DFT results

amorphous Al50La30Y13Ti7 oxide
functional: r2SCAN with HSE06's shift
remark: a learned potential made the glass
calculated Tauc gap: 4.601 eV
refractive index at 633 nm: 1.878

amorphous Si–B–Zr–O–N (20.8 at.% Si, 12.9 at.% B, 5.5 at.% Zr, 38.3 at.% O and 22.5 at.% N)
functional: r2SCAN with HSE06's shift
remark: a learned potential made the glass
calculated Tauc gap: 4.175 eV
refractive index at 633 nm: 1.775

amorphous AsSbSe (atomic ratio As:Sb:Se = 27:23:50)
functional: r2SCAN with HSE06's shift
remark: a learned potential made the glass; this method failed a lab check: Tauc gap, between like materials
calculated Tauc gap: 1.200 eV

amorphous GeAsSe (atomic ratio Ge:As:Se = 27:19:54)
functional: r2SCAN with HSE06's shift
remark: a learned potential made the glass; this method failed a lab check: Tauc gap, between like materials
calculated Tauc gap: 1.379 eV

amorphous Ta38Ga37Ti25 oxide
functional: r2SCAN with HSE06's shift
remark: a learned potential made the glass
calculated Tauc gap: 4.459 eV
refractive index at 633 nm: 2.058

amorphous GeAsSe (atomic ratio Ge:As:Se = 22:44:34)
functional: r2SCAN with HSE06's shift
remark: a learned potential made the glass; this method failed a lab check: Tauc gap, between like materials
calculated Tauc gap: 1.081 eV

amorphous Sb36Ge24Te26S14
functional: r2SCAN with HSE06's shift
remark: a learned potential made the glass; this method failed a lab check: Tauc gap, between like materials
calculated Tauc gap: 0.469 eV

amorphous GeAsTeSe (atomic ratio Ge:As:Te:Se = 21:26:43:10)
functional: r2SCAN with HSE06's shift
remark: a learned potential made the glass; this method failed a lab check: Tauc gap, between like materials
calculated Tauc gap: 0.744 eV

amorphous Hf20.2Al12.8Zr2.5O64.5
functional: r2SCAN with HSE06's shift
remark: a learned potential made the glass
calculated Tauc gap: 5.468 eV
refractive index at 633 nm: 1.971

amorphous Sn19.1Ga8.7Si7O65.2
functional: r2SCAN with HSE06's shift
remark: a learned potential made the glass
calculated Tauc gap: 2.867 eV
refractive index at 633 nm: 1.919

amorphous Al27.9B8.5Li2Si2O59.6
functional: r2SCAN with HSE06's shift
remark: a learned potential made the glass
calculated Tauc gap: 5.981 eV
refractive index at 633 nm: 1.623

amorphous Si–Ca–B–O–N (24.7 at.% Si, 10.9 at.% Ca, 6.3 at.% B, 35.5 at.% O and 22.7 at.% N)
functional: r2SCAN with HSE06's shift
remark: a learned potential made the glass
calculated Tauc gap: 5.454 eV
refractive index at 633 nm: 1.735

amorphous AsSbSe (atomic ratio As:Sb:Se = 23:34:43)
functional: r2SCAN with HSE06's shift
remark: a learned potential made the glass; this method failed a lab check: Tauc gap, between like materials
calculated Tauc gap: 1.008 eV

amorphous Si23Y12.4O64.6
functional: r2SCAN with HSE06's shift
remark: a learned potential made the glass
calculated Tauc gap: 6.692 eV
refractive index at 633 nm: 1.676

amorphous GeAsTe (atomic ratio Ge:As:Te = 25:7:68)
functional: r2SCAN with HSE06's shift
remark: a learned potential made the glass; this method failed a lab check: Tauc gap, between like materials
calculated Tauc gap: 0.648 eV

amorphous Ta25.1Zr4.1O70.8
functional: r2SCAN with HSE06's shift
remark: a learned potential made the glass
calculated Tauc gap: 4.705 eV
refractive index at 633 nm: 2.117

amorphous Hf12.7Ti9.9Si5.8Y5.8O65.7
functional: r2SCAN with HSE06's shift
remark: a learned potential made the glass
calculated Tauc gap: 4.404 eV
refractive index at 633 nm: 2.054

amorphous Si88Ti7Al5 oxide
functional: r2SCAN with HSE06's shift
remark: a learned potential made the glass
calculated Tauc gap: 4.923 eV
refractive index at 633 nm: 1.505

amorphous Nb92Bi8 oxide
functional: r2SCAN with HSE06's shift
remark: a learned potential made the glass
calculated Tauc gap: 4.158 eV

amorphous Al18Hf12.5Mg8.6O60.8
functional: r2SCAN with HSE06's shift
remark: a learned potential made the glass
calculated Tauc gap: 5.793 eV
refractive index at 633 nm: 1.820

amorphous Sn26.9Hf5In1.7O66.4
functional: r2SCAN with HSE06's shift
remark: a learned potential made the glass
calculated Tauc gap: 2.689 eV
refractive index at 633 nm: 2.075

amorphous Nb26Pb16Te58 oxide
functional: r2SCAN with HSE06's shift
remark: a learned potential made the glass
calculated Tauc gap: 3.683 eV
refractive index at 633 nm: 2.187

amorphous La19Nb15O66
functional: r2SCAN with HSE06's shift
remark: a learned potential made the glass
calculated Tauc gap: 4.667 eV
refractive index at 633 nm: 2.097

amorphous zirconium tantalum oxide (Zr₀.₇₈Ta₀.₂₂O₂.₁₁)
functional: r2SCAN with HSE06's shift
remark: a learned potential made the glass
calculated Tauc gap: 4.843 eV
refractive index at 633 nm: 2.192